GGA-PBEsol gives the (110) intermetallic HfPd$_2$Ag surface (P4/mmm, tetragonal) (7.2 Å thick film) a calculated E$_g$ of 0.00 eV.
HISS gives the (100) surface of CaMnFeSi$_2$ (calcium manganese iron silicide) (I-4m2, tetragonal) (7.7 Å thick film) a calculated E$_g$ of 0.00 eV.